Simulation summary

crystal & system & functional & remark & result \\
\hline
clean monoclinic HfO2(-111) surface & Cl atom (in CH3Cl2Si; bonded to Si, and to Hf of the surface; one of 2 alike) of reacted SiMeCl3 (split into CH3Cl2Si (on Hf and O) and Cl (on Hf)), θ = 0.76 nm⁻² & PBEsol ΔSCF on r2SCAN+rVV10 geometries & its lab check passed, but had no case like this; other products may be lower & Cl 2p3/2 core ionization energy (relative to the vacuum level of the surface with no adsorbate, calibrated using one experimental peak) 205.53 eV \\
hydroxylated hexagonal La2O3(0001) surface at a coverage of 10.0 OH nm⁻² & Cl atom (in Cl3Ti; bonded to Ti) of the adsorbed product of the step O-H* + TiCl4 → O-TiCl3* + HCl, θ = 0.83 nm⁻² & PBEsol ΔSCF on r2SCAN+rVV10 geometries & its lab check passed, but had no case like this; one of several forms of this termination; the surface is metastable, as it has a lower form; the product may have lower forms; a little less sure, as it converged slowly & Cl 2p3/2 core ionization energy (relative to the vacuum level of the surface with no adsorbate, calibrated using one experimental peak) 201.63 eV \\
Ru(0001), with a quarter layer of O in hcp hollows (2×2) & Cl atom (bonded to W; one of 2 alike) of intact adsorbed WOCl4, coverage 0.99 per nm² & PBEsol ΔSCF on r2SCAN+rVV10 geometries & its lab check passed, but had no case like this; at best metastable, as a reacted form is lower & Cl 2p3/2 BE (vs. EF, one-point calibration to experiment) 198.04 eV \\
amorphous SiO2 bearing 2.1 trimethylsiloxy (OSiMe3) groups and 2.1 OH per nm² & Cl atom (bonded to Hf; Cl-Hf 2.34 Å; one of 2 alike) of intact adsorbed HfCl4, θ = 0.69 nm⁻² & PBEsol ΔSCF on r2SCAN+rVV10 geometries & its lab check passed, but had no case like this; one small patch, and a learned potential made the glass; the surface is metastable, as it has a lower form & Cl 2p3/2 core ionization energy (relative to the vacuum level of the surface with no adsorbate, calibrated using one experimental peak) 203.62 eV \\